According to ωB97X-D3(BJ), the gas-phase ligand exchange Ga(CH3)3 + BBr3 → Ga(CH3)2Br + BBr2CH3 has a reaction entropy at 298 K and 1 bar of 11.7 J/(mol K) and a zero-point contribution to the reaction enthalpy of 5.3 kJ/mol.
At the r2SCAN+rVV10 on rev-vdW-DF2 geometries level, an ordered monolayer of the phosphonic acid C4H11O3P (R-PO(OH)2 → RPO3H* + ½ H2, R = butyl) on bare (111)-oriented rhodium surface (3.22 molecules/nm², 1 per cell) (remark: not checked against measurements) shows a reaction energy per molecule (from the uncoated surface and the gas, negative if favourable) of -2.05 eV and a work function of the uncoated surface of 5.25 eV.
At the r²SCAN level, a vacant In site near the interface of Al2O3 with In-terminated InP(001) (6.5 Å deep in InP, measured from interface 1 (upper cation-terminated (001) face of InP against Al2O3), 4 P neighbours) (remark: one site in one model; a metastable level in HSE06; the same calculation in HSE06 missed its lab check) shows a transition level above valence band of InP (-2/-3) of 0.79 eV.
According to HSE, a pair made of a fluorine interstitial and arsenic substituting for nitrogen (F_i–As_N) in GaN (gallium nitride) (charge 0, spin 1/2, about Cs symmetry, nucleus: Ga with 3 N at 1.90 to 1.92 Å and 1 As at 2.31 Å, 2.31 Å from the atom with the most spin) (remark: this charge is never the stable one; the isotropic part lacks core polarization) has an isotropic ⁶⁹Ga hyperfine coupling a of 79.4 MHz and an axial ⁶⁹Ga hyperfine coupling b (A∥ = a + 2b) of 55.4 MHz.
According to r2SCAN ΔSCF on r2SCAN+rVV10 geometries, a C atom (bonded to 3 H and C; one of 3 alike) of intact adsorbed NEt3 on hydroxylated monoclinic ZrO2(-111), with 4.5 bridging OH per nm² (coverage 0.75 per nm²) (remark: its lab check passed, but had no case like this) has a core-level C 1s binding energy (from the vacuum level of the adsorbate-free surface, calibrated to one measured line) of 290.01 eV.
At the HSE06 (relaxed in HSE06) level, a-In-Sn-Zn-O (In:Sn:Zn = 4:1:1) containing an H_i defect (150-atom supercell, sample 3, E_F at the CBM, referenced to ½H2) (remark: a learned potential made the glass; not checked against measurements) shows a formation energy at the most stable site (charge +1) of -1.68 eV and a formation energy at the most stable site (charge -1, counting only the hydride at -1) of 1.03 eV.
According to HSE, an oxygen interstitial (O_i) in AlN (aluminum nitride) (spin state with total moment 0 μB for defect charge 0 and 1 μB for defect charge -1) (remark: one charge is never the lowest (negative U); such energies were too low in their lab check) has a vertical photoionization energy (electron release from charge -1) of 4.41 eV and a vertical emission energy if radiative (hole capture at charge -1) of 1.19 eV.
At the ωB97M-V//r2SCAN+rVV10 level, adsorbed SiH2Cl2 on Ge(111):Cl with every surface Ge site bearing one Cl (undissociated, 0.80 molecules/nm²) (remark: not checked against measurements) shows an adsorption energy (negative if bound) of -0.27 eV.
At the r2SCAN on HSE06 geometries level, Y on Zr's site next to a vacancy of O in HfZrO4 (space group Pc) (polar orthorhombic phase, Hf and Zr in alternate (001) planes, charge 0, spin 1/2, on the O site with 1 Hf and 2 Zr at a mean 2.11 Å, about C1 symmetry) shows a net spin on all the Hf atoms of 0.26 electrons, a net spin on all the O atoms of 0.35 electrons, a net spin on all the Y atoms of 0.20 electrons and a net spin on all the Zr atoms of 0.19 electrons.
According to HSE06 on r2SCAN geometries, an O atom (bonded to 2 In and 1 Zn; 2.76 Å from the defect) at an O vacancy with one H 2.1 Å away (charge -1; as H on metal; the missing O was bonded to 3 In and 1 Zn; the metals nearest to the vacant site are Zn at 1.7 Å, In at 1.7 Å, In at 2.1 Å, In at 2.6 Å and Zn at 3.6 Å) in amorphous phase of In-Ga-Zn-O with 2:1:2 cation stoichiometry (remark: such values missed their lab check; a learned potential made the glass; it may ionize in a larger cell; metals trap two of the electrons, and in HSE06 such forms are almost never as stable as charge +1) has a quadrupole coupling C_Q of ¹⁷O of 5.61 MHz.
At the rev-vdW-DF2 level, the band of the antisymmetric Si-C stretch of CH3 bonded to Si (mixed with the rock of CH3 bonded to Si; one mode per cell) at the reacting site before the step O-SiMe3* + ZnEt2 → O-ZnEt* + SiMe3Et (earlier: SiMe3(NMe2) binds at O-H and loses NMe2 as HNMe2) on α-cristobalite SiO2(101) with 4.9 single silanols per nm² (1.6 nm² cell) (remark: not checked against measurements; less sure, as it couples to atoms that were held) shows an infrared intensity (per cell, field normal to the surface) of 0.1 km/mol.
At the CCSD(T)//ωB97X-D3(BJ) (ωB97X-V for some structures) level, NiCl2 + SiH2Cl2 → Ni(SiHCl2)Cl + HCl (silylation, gas phase) (remark: not checked against measurements; the saddle lies below the separated products; a large T1 diagnostic; its basis overbinds saddles with such heavy atoms, so the barrier is probably too low) shows an activation enthalpy at 298 K (from separated reactants, singlet path) of 20.7 kJ/mol.